Simulation summary

Formula & System & Method & Kinetic energy of the SiF2 along the normal (at 464.8 fs) [eV] \\
\hline
Si0.5Ge0.5(100)-(2×1), with one H on each dimer atom, then modified (added HF: 1.6 per nm²) & recoil ejection of SiF2 from the surface, kick along the outward normal to the group SiF2 as a whole, which has 1 Si-Si and 1 Si-Ge bonds to the surface and whose Si lies 1.45 Å below the highest atom, 1.22 nm² cell at 0 K, one trajectory after a recoil of 4.909 eV & r2SCAN molecular dynamics & 0.05 \\